First-principles data

Calculations on YZr2N3 in I4/mmm with r²SCAN yield an Y 4d electron count per atom (filled states) of 1.6, a normalized first moment of the occupied Y 4d projected density of states about EF of -4.11 eV, a Zr 4d electron count per atom (filled states) of 2.4, a normalized first moment of the occupied Zr 4d projected density of states about EF of -4.07 eV, a N 2p electron count per atom (filled states) of 4.1 and a normalized first moment of the occupied N 2p projected density of states about EF of -4.67 eV. Calculations on NbCoGe in Pnma with r²SCAN yield a Nb 4d electron count per atom (filled states) of 4.3, a normalized first moment of the occupied Nb 4d projected density of states about EF of -2.74 eV, a Co 3d electron count per atom (filled states) of 7.9, a normalized first moment of the occupied Co 3d projected density of states about EF of -1.98 eV, a Ge 4s electron count per atom (filled states) of 1.3 and a normalized first moment of the occupied Ge 4s projected density of states about EF of -9.95 eV. With r²SCAN, we obtain for CuGaOS in P21/c a Cu 3d electron count per atom (filled states) of 9.8, a copper 3d band centre (filled states only, valence band top at zero) of -1.97 eV, a Ga 4s electron count per atom (filled states) of 0.7, a gallium 4s band centre (filled states only, valence band top at zero) of -8.43 eV, a Ga 4p electron count per atom (filled states) of 0.8 and a gallium 4p band centre (filled states only, valence band top at zero) of -5.69 eV. With r²SCAN, we obtain for Ca2Pb3(AsO4)3Cl in P63/m an As 4p electron count per atom (filled states) of 1.2, an arsenic 4p band centre (filled states only, valence band top at zero) of -4.79 eV, an O 2p electron count per atom (filled states) of 5.0, an oxygen 2p band centre (filled states only, valence band top at zero) of -2.59 eV, a Cl 3p electron count per atom (filled states) of 5.5 and a chlorine 3p band centre (filled states only, valence band top at zero) of -1.64 eV. With r²SCAN, we obtain for MgAu3Zn4 in Immm an Au 5d electron count per atom (filled states) of 9.8, a normalized first moment of the occupied Au 5d projected density of states about EF of -5.34 eV, a Zn 3d electron count per atom (filled states) of 10 and a normalized first moment of the occupied Zn 3d projected density of states about EF of -7.97 eV. Calculations on sodium tetrabromogallate in Pnma with r²SCAN+rVV10 yield a Ga 4s electron count per atom (filled states) of 0.9, a gallium 4s band centre (filled states only, valence band top at zero) of -6.85 eV, a Ga 4p electron count per atom (filled states) of 1.6, a Br 4p electron count per atom (filled states) of 5.4 and a bromine 4p band centre (filled states only, valence band top at zero) of -1.28 eV. Calculations on TlPbAcBr6 in P42nm with r²SCAN+rVV10 yield an Ac 6d electron count per atom (filled states) of 1.6, an Ac 5f electron count per atom (filled states) of 0.4, an actinium 5f band centre (filled states only, valence band top at zero) of -1.50 eV, a Br 4p electron count per atom (filled states) of 5.4 and a bromine 4p band centre (filled states only, valence band top at zero) of -1.74 eV. Calculations on C13H15Fe2O6PS2 in P-1 with r²SCAN+rVV10 yield a P 3p electron count per atom (filled states) of 2.4, a phosphorus 3p band centre (filled states only, valence band top at zero) of -3.86 eV, an O 2p electron count per atom (filled states) of 4.4, an oxygen 2p band centre (filled states only, valence band top at zero) of -5.90 eV, a S 3p electron count per atom (filled states) of 4.2 and a sulfur 3p band centre (filled states only, valence band top at zero) of -2.84 eV.